Simulation summary

DFT (r2SCAN) run on La3Rh4Pb13 (space group Pm-3n) finished: field gradient Vzz (La) = 7.13 ×10²¹ V/m², field gradient's asymmetry (La) = 0.00, quadrupole coupling size (La) = 35.5 MHz, highest NQR line (La) = 7.62 MHz, field gradient Vzz (Rh) = 2.82 ×10²¹ V/m², field gradient's asymmetry (Rh) = 0.00
DFT (r2SCAN) run on Ni6Cu2Al (space group P42/mnm) finished: field gradient Vzz (Cu) = -1.54 ×10²¹ V/m², field gradient's asymmetry (Cu) = 0.28, quadrupole coupling size (Cu) = 8.22 MHz, highest NQR line (Cu) = 4.16 MHz, field gradient Vzz (Al) = -0.61 ×10²¹ V/m², field gradient's asymmetry (Al) = 0.26